* cubic TaAlCa2O6 (Fm-3m): HSE06 hybrid DFT computed band-gap energy 5.17 eV
* cubic SnPdZr (F-43m): HSE06 hybrid DFT computed band-gap energy 0.69 eV
* orthorhombic CuIrHf (Cmcm), +1.6% biaxial strain in the (010) plane: DFT (PBEsol) computed band-gap energy 0.00 eV
* monoclinic GaBP2 (Cm): HISS computed band-gap energy 2.00 eV
* orthorhombic CdHgBeSe3 (Imm2): r2SCAN meta-GGA computed band-gap energy 0.85 eV
* tetragonal SnCsI3 (I4/mcm): DFT (PBEsol) computed band-gap energy 0.29 eV
* tetragonal Sn4Ge (I4/m): HSE06 hybrid DFT computed band-gap energy 0.00 eV
* GaAl5SbAs5 (P3m1), -1.5% biaxial strain in the (0001) plane: evGW0@r2SCAN computed band-gap energy 1.30 eV
* monoclinic Al4NP3 (Cm): PBE0 computed band-gap energy 1.98 eV
* orthorhombic CoIrRuNb (Pmmm), +1.6% biaxial strain in the (001) plane: HSE06 hybrid DFT computed band-gap energy 0.00 eV
* BaSrTa4O12 (P2/m): HSE06 hybrid DFT computed band-gap energy 4.62 eV
* rhombohedral ZnK2Cs2P2 (R-3m), +0.75% biaxial strain in the (11-20) plane: vdW-DF3-opt1 computed band-gap energy 0.79 eV
* ScHfZnIn (P4mm): rev-vdW-DF2 computed band-gap energy 0.00 eV
* trigonal Al2In2PN3 (P3m1): HSE06 hybrid DFT computed band-gap energy 0.00 eV
* tetragonal CoYBN (P4/nmm): DFT-LDA computed band-gap energy 0.00 eV
* LiBa2AgSb2 (P-6m2): PBE0-1/3 computed band-gap energy 1.86 eV
* rhombohedral Al2Sc5N7 (R-3m), +0.5% biaxial strain in the (0001) plane: HSE06 hybrid DFT computed band-gap energy 1.31 eV
* trigonal Si7Ge9 (P3m1), +0.8% uniaxial strain along [0001]: evGW@r2SCAN computed band-gap energy 0.66 eV
* BaSrY2Se6 (Cm): optB88-vdW computed band-gap energy 2.05 eV
* rhombohedral B5PAs3Sb (R3m): vdW-DF3-opt2 computed band-gap energy 0.50 eV
* rhombohedral Ga2In3P2Sb3 (R3m): HSE03+SOC computed band-gap energy 0.20 eV
* trigonal Zn2KRbAs2 (P-3m1): DFT-LDA computed band-gap energy 0.48 eV
* hexagonal Zn3Pt2La (P6/mmm): WC computed band-gap energy 0.00 eV
* monoclinic PtTe5 (P2/m), +2.25% shear strain between [010] and [100]: r2SCAN meta-GGA computed band-gap energy 0.00 eV
* hexagonal MoAs (P-6m2), -1% uniaxial strain along [0001]: PBEsol+DMFT computed band-gap energy 0.00 eV
* tetragonal AlCu (P4_2/mmc), on the lattice of AgAl: optPBE-vdW computed band-gap energy 0.00 eV; vs lab value: unstrained AlCu (body-centered orthorhombic): band gap = 0 eV (metallic, no gap)
* cubic CaBa (Fd-3m): r2SCAN-L computed band-gap energy 0.00 eV
* rhombohedral InHfSeS (R3m): r2SCAN-L computed band-gap energy 0.00 eV
* tetragonal Al4Cu2Ni (I4/mmm): HSE06 hybrid DFT computed band-gap energy 0.00 eV
* tetragonal Ca3SrS4 (P4/mmm), -1.5% uniaxial strain along [110]: r2SCAN+D3(BJ) computed band-gap energy 2.73 eV
* PH2F3 (Cmcm), at 2 GPa: RS-DDH computed band-gap energy 11.40 eV
* HgTe (P42/mnm): MS0 computed band-gap energy 0.00 eV; vs lab value: HgTe (phase not stated): band gap = 0.0 eV (zero-gap material)